DFT results

Calculations on Y$_3$AuZn$_2$(11-20) surface [P-3m1] (thickness t = 7.5 Å) with r²SCAN+SOC (remark: doubtful: it includes the strain energy of another functional's geometry) yield a surface energy of 1.15 J/m2. With SOGGA, we obtain for the Mn$_{\mathrm{Rh}}$ defect in FeRhCo$_2$ [I-4m2] (1/8 substitution) (remark: doubtful: it includes the strain energy of another functional's geometry) a substitution energy of 0.56 eV. With DFT-r2SCAN, we obtain for VWSn [I4/mmm] an enthalpy of formation of 0.00 eV per atom. Calculations on the V$_{\mathrm{Cl}}^{0}$ defect in InSbCl$_6$ [P312] (24-atom supercell, elemental reference states) with HSE06+D3(BJ) (remark: doubtful: it includes the strain energy of another functional's geometry) yield a defect formation energy of 2.81 eV. With DFT-r2SCAN, we obtain for the V$_{\mathrm{Hf}}^{0}$ defect in ordered Hf$_{0.5}$Zr$_{0.5}$Zn [P4/mmm] (supercell size: 32 atoms) a calculated E$_{LUMO}$ − E$_{HOMO}$ of 0.000 eV. With MEAM (force field), we obtain for CoCu [P4/nmm] a G$_{VRH}$ of 60.21 GPa, a VRH Young's modulus of 159.6 GPa, a C$_{11}$ of 200.5 GPa, a C$_{12}$ of 116.2 GPa, a C$_{13}$ of 129.2 GPa and a C$_{33}$ of 223.3 GPa. With DFT-PBEsol, we obtain for Sc$_4$PdGa$_3$ [P4/mmm] a density of states N(E) averaged over approximately E$_F$ ± 0.4 eV of 0.578 states/eV per atom. With DFT-PBEsol, we obtain for CuIrS$_2$(100) surface [P2$_1$/m] (thickness t = 11.8 Å) a surface energy of 0.69 J/m2. Calculations on MgPdO3 [R-3] with DFT-PBEsol yield a static dielectric constant ε$_0$ of 11.2. Calculations on Ca$_2$Ti$_3$O$_8$ [C2/m] with DFT-HSE06 yield a calculated minimum direct energy gap of 4.711 eV. Calculations on the V$_{\mathrm{Si}}^{0}$ defect (site 4 of 5) in Si$_5$C$_7$ [Pm] (supercell size: 24 atoms, chemical potential limit: Si-rich) with MACE-MPA-0 (machine-learned potential) yield a defect formation energy of 2.31 eV. With DFT-PBEsol, we obtain for WRuO$_4$ [Cmmm] an enthalpy of formation of -1.62 eV per atom. With PET-OMAD-S (machine-learned potential), we obtain for NbV$_2$W$_3$Mo$_6$ [Cmmm] an enthalpy of formation of -0.04 eV per atom. With DFT-HSE06, we obtain for the Cs$_{\mathrm{i}}^{0}$ defect in Cs$_2$MoF$_5$ [P4/mmm] (supercell size: 32 atoms) (remark: doubtful) a total spin moment per cell of 0.000 Bohr magnetons and a largest single-site spin moment (m$_{max}$) of 2.681 Bohr magnetons. With DFT-PBEsol, we obtain for Fe$_7$Co$_2$Al$_3$ [Immm] an enthalpy of formation of -0.17 eV per atom. Calculations on the (101) surface of Cs2VCl4Br2 [I4/mmm] (11.9 Å film) with MACE-MPA-0 (machine-learned potential) yield a surface energy of 0.05 J/m2.